Q: What does DFT-LDA give for gold dioxide in Fmmm (+1.5% (001) biaxial strain)?
A: The density of states within about 0.2 eV of the Fermi level is 0.896 states/eV per atom, the mean Fermi velocity is 2.426 10⁵ m/s, the energy relative to the unstrained cell is 4.264 meV/atom and the mean in-plane stress, positive in tension is 3.147 GPa.

Task: estimate the DFT (PBE) result for WSb2 in Pnnm.
Answer: density of states within about 0.2 eV of the Fermi level 0.786 states/eV per atom

Q: What does DFT (PBEsol) give for CaY2CrO6 in R-3 (P = 12 GPa)?
A: The density of states within about 0.2 eV of the Fermi level is 0.517 states/eV per atom, the spin polarisation near the Fermi level is 100 % and the largest spin moment on one atom is 1.813 μB.

Q: What does DFT (PBEsol) give for nickel monosilicide in F-43m (P = 12 GPa)?
A: The density of states within about 0.2 eV of the Fermi level is 0.437 states/eV per atom and the mean Fermi velocity is 9.051 10⁵ m/s.

Q: What does DFT (PBE) give for CuPt7 in Fm-3m?
A: The density of states within about 0.2 eV of the Fermi level is 1.181 states/eV per atom.

Q: What does RPBE give for Ru2NbVN4 in Cm?
A: The density of states within about 0.2 eV of the Fermi level is 0.524 states/eV per atom.

Q: What does DFT (PBE) give for NaFeNb2O6 in P4/mmm?
A: The density of states within about 0.2 eV of the Fermi level is 0.593 states/eV per atom, the spin polarisation near the Fermi level is -73.37 % and the largest spin moment on one atom is 3.250 μB.

Task: estimate the DFT (PBE) result for Mo3RuNi2Si3 in P3m1 (+1% biaxial strain in the (0001) plane) (remark: doubtful).
Answer: density of states within about 0.2 eV of the Fermi level 0.289 states/eV per atom

Task: estimate the DFT (r2SCAN) result for SrBaRhO4 in I4mm (+2.4% (001) biaxial strain) (remark: doubtful).
Answer: density of states within about 0.2 eV of the Fermi level 0.477 states/eV per atom, spin polarisation near the Fermi level -86.26 % and largest spin moment on one atom 0.705 μB

Q: What does DFT (PBEsol) give for PbPd2O3 in Cmmm?
A: The density of states within about 0.2 eV of the Fermi level is 0.583 states/eV per atom.

Task: estimate the DFT (r2SCAN) result for SmCuGa3 in I-4m2.
Answer: density of states within about 0.2 eV of the Fermi level 0.845 states/eV per atom, spin polarisation near the Fermi level 63.19 % and largest spin moment on one atom 5.331 μB

Q: What does vdW-DF give for PbSnAs2 in R3m (same cell size and shape as PbGeAs2)?
A: The density of states within about 0.2 eV of the Fermi level is 0.184 states/eV per atom and the mean Fermi velocity is 3.574 10⁵ m/s.

Task: estimate the DFT (PBEsol) result for CuNi3Al4 in P4/mmm.
Answer: density of states within about 0.2 eV of the Fermi level 0.310 states/eV per atom

Task: estimate the rev-vdW-DF2 result for MnSiF6 in P4/mmm.
Answer: density of states within about 0.2 eV of the Fermi level 0.097 states/eV per atom, spin polarisation near the Fermi level 33.97 % and largest spin moment on one atom 4.278 μB

Task: estimate the PBE+D3(BJ) result for In3GaN2As2 in P3m1.
Answer: density of states within about 0.2 eV of the Fermi level 0.108 states/eV per atom

Task: estimate the DFT (PBEsol) result for NiAgCu in I4mm (P = 3 GPa).
Answer: density of states within about 0.2 eV of the Fermi level 0.655 states/eV per atom and mean Fermi velocity 4.260 10⁵ m/s

Q: What does AM05 give for LiPtF6 in R-3 (uniaxially strained by -0.5% along [0001])?
A: The density of states within about 0.2 eV of the Fermi level is 0.928 states/eV per atom.

Task: estimate the DFT-LDA result for Mo3C in Cmcm (P = 6 GPa).
Answer: density of states within about 0.2 eV of the Fermi level 0.652 states/eV per atom

Task: estimate the rSCAN result for GeSiCSn in Pmn21 (uniaxially strained by -1.5% along [100]).
Answer: density of states within about 0.2 eV of the Fermi level 0.277 states/eV per atom

Q: What does DFT (r2SCAN) give for HfSiC2 in P-6m2?
A: The density of states within about 0.2 eV of the Fermi level is 0.158 states/eV per atom and the mean Fermi velocity is 5.045 10⁵ m/s.

Task: estimate the DFT (PBE) result for La2NiVO6 in P4/mmm.
Answer: density of states within about 0.2 eV of the Fermi level 0.349 states/eV per atom, spin polarisation near the Fermi level 52.68 % and largest spin moment on one atom 1.134 μB

Task: estimate the DFT (PBEsol) result for VTiSi2 in Pmmm (same cell size and shape as HfTiSi2).
Answer: density of states within about 0.2 eV of the Fermi level 0.908 states/eV per atom and mean Fermi velocity 3.050 10⁵ m/s

Q: What does DFT-LDA give for AgAl in P-6m2 (-0.8% (0001) biaxial strain)?
A: The density of states within about 0.2 eV of the Fermi level is 0.229 states/eV per atom, the mean Fermi velocity is 9.943 10⁵ m/s, the energy relative to the unstrained cell is 1.091 meV/atom and the mean in-plane stress, positive in tension is -1.545 GPa.

Q: What does PW91 give for AuSn in P63/mmc (same cell size and shape as PtSn)?
A: The density of states within about 0.2 eV of the Fermi level is 0.308 states/eV per atom and the mean Fermi velocity is 11.61 10⁵ m/s.